With harmonic transition-state theory on rev-vdW-DF2, we obtain for MoCl4* + Zn* → MoCl3* + ZnCl* on Mo(110) (14.3 Zn/nm² precoverage) (1.12 nm² cell) (remark: this method missed its lab check on clean surfaces' barriers; may be too fast, as any rise to the separated fragments isn't counted) a log10 of the forward rate constant in s⁻¹ (200 °C, per site at unit coverages) of 7.9, a log10 of the forward rate constant in s⁻¹ (300 °C, per site at unit coverages) of 8.8 and a log10 of the forward rate constant in s⁻¹ (400 °C, per site at unit coverages) of 9.5.
Calculations on the reaction Ru(CH2CHCHCH2)(PhEt)* → Ru(CH2CHCHCH2)* + PhEt* on Ru(0001) precovered with 7.5 H per nm² (1.59 nm² cell, PhEt: ethylbenzene) with harmonic transition-state theory on r2SCAN+rVV10//rev-vdW-DF2 (remark: the same calculation in rev-vdW-DF2 missed its lab check on clean surfaces' barriers; the barrier may be far too high, as the path may not begin at the reactant's lowest pose; may be too fast, as any rise to the separated fragments isn't counted) yield a log10 of the forward rate constant in s⁻¹ (200 °C) of 8.3, a log10 of the forward rate constant in s⁻¹ (300 °C) of 9.1, a log10 of the forward rate constant in s⁻¹ (400 °C) of 9.6 and a log10 of the reaction probability per collision from the gas (300 °C, if the layer doesn't block it) of 0.0.